Simulation summary

## hydrolytic Si–O bond scission by water alone in aqueous Si(OH)3-OSn(OH)3 (a molecular model of tin silicate), 3 further explicit waters, in pure water, associative path
LC-ωPBE-D3(BJ)/SMD//B3LYP-D4 results
remark: this method missed its lab check; in ωB97M-V/SMD it lies below a neighboring minimum, so is no barrier from that side; includes the metal's uptake of water; the metal may hold too few waters; forms with a further bridge, which can be much lower, were left out
Gibbs energy of the first transition state relative to the separated reactants (Si-O forms, 25 °C): 24.3 kJ/mol

## hydrolytic cleavage of the germanium–sulfur bond of the GeS2 model compound GeH2(OH)-SGeH3 by H2O in an aqueous medium, 3 further explicit waters, in pure water, associative path
r²SCAN-D4/SMD//B3LYP-D4 results
remark: this method missed its lab check; in ωB97M-V/SMD it lies below a neighboring minimum, so is no barrier from that side
Gibbs energy of the first transition state relative to the separated reactants (Ge-O forms and 2 H transfers, 25 °C): 68.2 kJ/mol

## cleavage of the Si–O bond by H3PO4 in water for the SiF3-OGe(OH)3 cluster model of oxidized SiGe, 3 further explicit waters, etchant at 1 mol/L, associative path
ωB97M-V/SMD//B3LYP-D4 results
remark: this method missed its lab check
Gibbs energy of the first transition state relative to the separated reactants (Si-O forms, 25 °C): 13.5 kJ/mol
Gibbs energy of the first intermediate relative to the separated reactants (adduct, 25 °C): -2.9 kJ/mol

## hydrolytic cleavage of the silicon–germanium bond of the SiGe model compound Si(GeH3)(OH)2-GeH3 by H2O in an aqueous medium, 3 further explicit waters, in pure water, associative path
PBE0-D3(BJ)/SMD//B3LYP-D4 results
remark: this method missed its lab check
Gibbs energy of the first transition state relative to the separated reactants (Si-O forms, 25 °C): 61.6 kJ/mol
Gibbs energy of the first intermediate relative to the separated reactants (adduct, 25 °C): 55.8 kJ/mol
Gibbs energy of the second transition state relative to the separated reactants (Si-Ge breaks and H transfer, 25 °C): 68.8 kJ/mol
Gibbs energy of the second intermediate relative to the separated reactants (with the bond broken and a new group on the center, 25 °C): 44.7 kJ/mol

## attack of H2O2 on the oxidized niobium nitride surface model NbO(OH)2-NHNbO(OH)2 in water that cleaves Nb–N and leaves O–O intact, 3 further explicit waters, etchant at 1 mol/L, a path on which the metal first binds the new group
PBE0-D3(BJ)/SMD//B3LYP-D4 results
remark: this method missed its lab check; in ωB97M-V/SMD it lies below a neighboring minimum, so is no barrier from that side; includes the metal's uptake of water; the metal may hold too few waters; forms with a further bridge, which can be much lower, were left out
Gibbs energy of the first transition state relative to the separated reactants (Nb-O forms, 25 °C): -46.1 kJ/mol

## the aqueous cleavage of the In-O bond of [In(OH)3-OSi(OH)3]⁻ (a cluster model of a silicate of In) by HF, 3 further explicit waters, etchant at 1 mol/L, a path on which the metal first binds the new group
LC-ωPBE-D3(BJ)/SMD//B3LYP-D4 results
remark: this method missed its lab check; includes the metal's uptake of water; the metal may hold too few waters; forms with a further bridge, which can be much lower, were left out
Gibbs energy of the first transition state relative to the separated reactants (In-F forms, 25 °C): -9.3 kJ/mol
Gibbs energy of the second transition state relative to the separated reactants (2 H transfers, 25 °C): -7.0 kJ/mol
Gibbs energy of the third transition state relative to the separated reactants (In-O breaks, 25 °C): -5.7 kJ/mol

## the aqueous cleavage of the Si-O bond of Si(CH2OH)(OH)2-OSiH3 (a cluster model of a low-k film or a silane's monolayer) by water (helped by H3PO4), 3 further explicit waters, etchant at 1 mol/L, associative path
LC-ωPBE-D3(BJ)/SMD//B3LYP-D4 results
remark: this method missed its lab check; in ωB97M-V/SMD it lies below a neighboring minimum, so is no barrier from that side; a structure keeps a stray imaginary mode
Gibbs energy of the first transition state relative to the separated reactants (Si-O forms and H transfer, 25 °C): 63.0 kJ/mol

## aqueous oxidation of the Si-Si bond of Si(SiH3)3-SiH3 (a silicon cluster model) by H2O2 with F⁻, 3 further explicit waters, etchant at 1 mol/L, its parts already together, multistep oxidation
ωB97M-V/SMD//B3LYP-D4 results
remark: this method missed its lab check; no saddle was found, so a constrained structure stands in for it
Gibbs energy of the first transition state relative to the separated reactants (Si-F forms and Si-Si breaks, 25 °C): 51.7 kJ/mol

## Si–N bond cleavage by H3PO4 together with H3O⁺ in the silicon nitride cluster model SiF3-NHSiH3 in aqueous solution, 3 further explicit waters, etchant at 1 mol/L, its parts already together, associative path
r²SCAN-D4/SMD//B3LYP-D4 results
remark: this method missed its lab check; in ωB97M-V/SMD it lies below a neighboring minimum, so is no barrier from that side
Gibbs energy of the first transition state relative to the separated reactants (Si-O forms, 25 °C): 36.0 kJ/mol

## HF2⁻-mediated cleavage of the Si–N bond in the Si-rich SiN_x cluster Si(SiH3)2(NH2)–NHSiH3 in aqueous solution, 3 further explicit waters, etchant at 1 mol/L, associative path
PBE0-D3(BJ)/SMD//B3LYP-D4 results
remark: this method missed its lab check; in ωB97M-V/SMD it lies below a neighboring minimum, so is no barrier from that side
Gibbs energy of the first transition state relative to the separated reactants (Si-F forms, 25 °C): 37.3 kJ/mol
Gibbs energy of the third transition state relative to the separated reactants (H transfer, 25 °C): 14.0 kJ/mol

## the aqueous cleavage of the Si-O bond of Si(OH)3-OSi(OH)3 (a cluster model of SiO2) by acid hydrolysis with H3O⁺, 6 further explicit waters, etchant at 1 mol/L, associative path
ωB97M-V/C-PCM//B3LYP-D4 results
remark: this method missed its lab check; in ωB97M-V/SMD it lies below a neighboring minimum, so is no barrier from that side; probably too high, as the hydronium must stay beside the bond
Gibbs energy of the first transition state relative to the separated reactants (Si-O forms, 25 °C): 60.8 kJ/mol

## aqueous hydrolysis of the silicon model compound Si(OH)3-SiH(SiH3)2 at the Si-Si bond, 3 further explicit waters, in pure water, associative path
ωB97M-V/SMD//B3LYP-D4 results
remark: this method missed its lab check; in ωB97M-V/SMD it lies below a neighboring minimum, so is no barrier from that side
Gibbs energy of the first transition state relative to the separated reactants (Si-O forms, 25 °C): 51.2 kJ/mol
Gibbs energy of the third transition state relative to the separated reactants (H transfer, 25 °C): 44.0 kJ/mol